Computed values

r2SCAN meta-GGA run on non-crystalline InGaZnO4, O atom (bonded to 1 In, 1 Ga and 1 Zn; 3.09 Å from the defect) at interstitial H (charge +1; as a hydroxyl; nearest metals In at 2.4 Å, In at 2.7 Å, Zn at 2.8 Å, Ga at 2.8 Å and In at 2.9 Å) (remark: such values missed their lab check; a learned potential made the glass) finished: ¹⁷O C_Q = 5.09 MHz, asymmetry ηQ of the quadrupole coupling tensor = 0.24